Calculated properties

compound, case, method, remark, q_Bader(attacked Si) [e], Bader charge on the leaving N atom [e], Bader effective charge of the N atom originating from the molecule [e], AIM charge on the hydrogen atom being transferred [e]
silicon-rich amorphous SiN:H containing 13 at.% hydrogen (modeled as Si52N56H16), "reaction Si-N + NH3 → Si-NH2 + H-N of one molecule with one Si-N bond, at one 1.71 Å bond picked as typical, with the attacked Si bonded to 1 H and 3 N, and the leaving N to 3 Si at angles of 115° and 118° to the bond, with the molecule beside it, before it reacts", r2SCAN+rVV10, the glass is a bond-switching model; other bonds change too, 3.00, -2.34, -1.35, 0.44